Computed values

| Compound | Space group | System | Method | Remark | min. on-site moment μ_min (negative if antiparallel to μ_max) [Bohr magnetons] | Summed site magnetic moments Σm_i per 20-atom cell [Bohr magnetons] |
|---|---|---|---|---|---|---|
| cobalt monosilicide (CoSi) | P213 | free-standing [100] NW (diameter 0.78 nm), modeled as a periodic Co10Si10 cell of 20 atoms | r²SCAN | magnetic here, unlike the bulk, perhaps spuriously; functionals differ widely on its moments; another spin state competes; another spin state is nearly tied, and may conduct very differently | -0.84 | 1.90 |